According to HSE06 ΔSCF on r²SCAN+rVV10 geometries, a surface Ge atom (bonded to 3 Si, and to Ta of the adsorbate; 0.4 Å below the adsorbate-free surface's top heavy atom) beside intact adsorbed TaCl5 on Si0.5Ge0.5(100)-p(2×2) (clean, asymmetric-dimer model) (adsorbed at an areal density of 0.82/nm²) (remark: its lab check passed, but had no case like this; one random arrangement of the alloy; partly dissociated, with a bond stretched by over 18%; a 3p hole stands in for the 3d one) has a Ge 3d5/2 BE (vs. E_vac of the adsorbate-free surface, one-point calibration to experiment) of 33.77 eV and a Ge 3d5/2 chemical shift referenced to the substrate's own Ge 3d5/2 line of -0.17 eV.
According to HSE06 ΔSCF on r²SCAN+rVV10 geometries, a surface Ge atom (bonded to 3 Ge, and to Pt of the adsorbate; 0.4 Å below the adsorbate-free surface's top heavy atom) beside reacted Pt(MeCp)Me3 (split into C8H13Pt (on Ge) and CH3 (on Ge)) on bare Ge(100), with buckled dimers (p(2×2)) (coverage 0.78 per nm²) (remark: its lab check passed, but had no case like this; a 3p hole stands in for the 3d one; other products may be lower) has a Ge 3d5/2 BE (vs. E_vac of the adsorbate-free surface, one-point calibration to experiment) of 33.96 eV and a Ge 3d5/2 chemical shift referenced to the substrate's own Ge 3d5/2 line of 0.14 eV.